Within HSE06, NiAuCu2In8 [I4/mmm, #139] is found to have a B0 of 71 GPa.
Within SevenNet-l3i5 (machine-learned potential), SrHfTeO6 [P312, #149] (on the lattice of SrPtTeO6) is found to have a B0 of 100 GPa.
Ru2NiAl [P4/mmm] was studied in PET-OMat-S (machine-learned potential), where its B0 equals 223 GPa.
Within PET-OMAD-S (machine-learned potential), Sc4IrAu2Zn [R-3m, #166] is found to have a B0 of 111 GPa.
NbRuCu4 [F-43m, #216] was studied in r2SCAN, where its B0 equals 212 GPa.
ZrSn2S6 [P-31m] was studied in rev-vdW-DF2, where its B0 equals 32 GPa.
Within r2SCAN, Mg2Al [P21/m, #11] is found to have a B0 of 49 GPa.
MgScHf [I4mm, #107] was studied in r2SCAN, where its B0 equals 66 GPa.
ScBiGa2O6 [P-3, #147] was studied in MACE-MPA-0 (machine-learned potential), where its B0 equals 155 GPa.
SrCu [Pm-3m, #221] was studied in HSE06, where its B0 equals 25 GPa.
Ga3Al3P4Sb2 [P3m1, #156] (on the lattice of Ga3Al3P4As2) was studied in PET-OMAD-S (machine-learned potential), where its B0 equals 94 GPa.
Ba2ZnWO6 [Fm-3m, #225] was studied in PET-OMAD-S (machine-learned potential), where its B0 equals 135 GPa.